Al8Ga28N36 with the Mg–As pair defect by HSE06 level and multiphonon plus radiative capture, with detailed balance → DLTS peak temperature 797 K
Hg in Al12Ga24N36 by HSE06 level and multiphonon plus radiative capture, with detailed balance → DLTS peak temperature 615 K
Ca point defect in the Al4Ga26In6N36 host by HSE06 level and multiphonon plus radiative capture, with detailed balance → DLTS peak temperature 262 K
C point defect in the Ga32In4N36 host by HSE06 level and multiphonon plus radiative capture, with detailed balance → DLTS peak temperature 359 K
C point defect in the Al1Ga35N36 host by HSE06 level and multiphonon plus radiative capture, with detailed balance → DLTS peak temperature 435 K
C point defect in the Al15Ga21N36 host by HSE06 level and multiphonon plus radiative capture, with detailed balance → DLTS peak temperature 595 K
Ca point defect in the Al16Ga20N36 host by HSE06 level and multiphonon plus radiative capture, with detailed balance → DLTS peak temperature 444 K
GaN with the Hg–P pair defect by VASP (PBE+U) → DLTS peak temperature 796 K, luminescence energy 1.90 eV, radiative electron capture coefficient 0.363 10⁻¹³ cm³/s